Within HSE06 hybrid DFT, Ag1 Al2 La1 Pt2 [Cccm] (remark: doubtful) is found to have a near-Fermi-level density of states (DOS, window half-width ≈ 0.4 eV) of 0.430 states/eV per atom. Al1 Ru6 Ta2 Zn3 [I4mm] was studied in MACE-MPA-0 (machine-learned potential), where its maximum phonon frequency at Γ (simulation cell) equals 285.9 1/cm and its excess enthalpy over a mechanical mixture of P4/mmm TaRu₃Al₂ and P4/mmm TaRu₃Zn₂ equals -0.805 meV atom⁻¹. Cr1 Nb5 [Cmmm] (-1.2% equibiaxial strain in (010)) was studied in HSE06 hybrid DFT, where its volume per atom equals 16.7 Å³ per atom. Within r2SCAN meta-GGA, I4 K2 Se1 [I4/mmm] is found to have a theoretical smallest valence-to-conduction band gap at the same k-point of 1.736 eV. Within HLE16, AuSnAs [R3m] is found to have a theoretical smallest valence-to-conduction band gap at the same k-point of 0.566 eV. Within r2SCAN meta-GGA, SrPbP [P4/nmm] is found to have an elastic stiffness constant C33 of 90.57 GPa, an elastic stiffness constant C44 of 18.56 GPa, a Poisson's ratio (Voigt–Reuss–Hill average) of 0.266, a polycrystalline P-wave velocity of 3.486 km s⁻¹, a vt (polycrystal) of 1.968 km s⁻¹ and a θD from the mean sound velocity of 209.3 K. Within r2SCAN meta-GGA, Bi1 Cu1 Rb2 [Cmcm] (remark: doubtful) is found to have a harmonic average of the effective mass of holes over crystal directions of 1.663 m0. zinc-blende cadmium selenide (uniaxial [110] strain of -1.5%) was studied in bond-order (force field), where its softest optical mode frequency at q = 0 (negative if unstable) equals 227.9 1/cm.